Computed values

crystal  symmetry  functional  static dielectric constant  expt.
barium yttrium tantalate (Ba₂YTaO₆)  I4/m  r²SCAN  35.8  Ba(Y0.5Ta0.5)O3 (alloy, Fm-3m): static permittivity 33 (ceramic, at microwave frequency)
Ti2O3(C2O4)  P2/m  r²SCAN+rVV10  20.2  -
α-magnesium antimonide  -  r²SCAN+rVV10  25.2  -
AlC₂N₃Te  Pmmn  r²SCAN+rVV10  6.3  -